Simulation summary

[r²SCAN] amorphous In-Ga-Zn-O (In:Ga:Zn = 2:1:2), O atom (bonded to 2 In and 2 Zn; 3.23 Å from the defect) at an O vacancy (charge 0; the missing O was bonded to 2 In and 2 Zn; nearest metals Zn at 1.6 Å, Zn at 1.7 Å, In at 1.9 Å, In at 2.6 Å and Ga at 3.4 Å) (remark: such values missed their lab check; a learned potential made the glass): quadrupole coupling C_Q of ¹⁷O = 1.74 MHz, field-gradient asymmetry η = 0.48
[HSE06 on r2SCAN geometries] amorphous In-Ga-Zn oxide (In:Ga:Zn = 3:1:1), O atom (bonded to 3 In and 1 Zn; 2.85 Å from the defect) at an O vacancy holding one H (charge +1; as H on metal; the missing O was bonded to 2 In and 1 Zn; nearest metals In at 1.9 Å, In at 2.2 Å, Zn at 3.0 Å, Ga at 3.2 Å and In at 3.7 Å) (remark: such values missed their lab check; a learned potential made the glass; includes a lasting rearrangement of the glass): quadrupole coupling C_Q of ¹⁷O = 3.13 MHz